SnRh<sub>2</sub>RuSc<sub>4</sub> (space group R-3m)
functional: LDA
near-Fermi-level density of states (DOS, window half-width ≈ 0.4 eV): 0.528 states/eV per atom

CaCsHF<sub>2</sub> (space group P4/mmm), rubidium-for-cesium substitution, 1/8 substitution
functional: SevenNet-0 (machine-learned potential)
ΔE<sub>sub</sub>: 0.03 eV

potassium metaborate (space group R-3c), neutral oxygen vacancy (6-fold site), 48-site supercell, all Δμ = 0 relative to the elemental phases
functional: r²SCAN+D4
energy of formation: 6.62 eV

BiCaLi (001) (space group Pnma), 12.6 Å slab
functional: r²SCAN
EA: 1.96 eV